- m-Hf0.5Zr0.5O2 (-111) slab in vacuum (P21/c, 8 cation layers), interleaved Hf and Zr atomic planes, adsorbate-free: r²SCAN+rVV10 (remark: not checked against measurements) mean Bader charge of the cations in cation layer 1 from the higher-vacuum-level face 2.63 e, mean Bader charge of the cations in cation layer 2 from the higher-vacuum-level face 2.67 e, mean Bader charge of the cations in cation layer 3 from the higher-vacuum-level face 2.67 e, mean Bader charge of the cations in cation layer 4 from the higher-vacuum-level face 2.67 e, mean Bader charge of the cations in cation layer 5 from the higher-vacuum-level face 2.67 e, mean Bader charge of the cations in cation layer 6 from the higher-vacuum-level face 2.67 e
- suspended 5-cation-layer-thick membrane cut parallel to the (110) plane of polar orthorhombic HfO2 (Pmn2_1), orientation given for a 3.4 × 5.1 × 3.8 Å bulk cell, each surface carrying 1 adsorbed HF per 47 Å²: r²SCAN+rVV10 (remark: not checked against measurements) average cation Bader charge in cation layer 1 from the surface (averaged over both surfaces) 2.66 e, average cation Bader charge in cation layer 2 from the surface (averaged over both surfaces) 2.67 e, average cation Bader charge in cation layer 3 from the surface (averaged over both surfaces) 2.66 e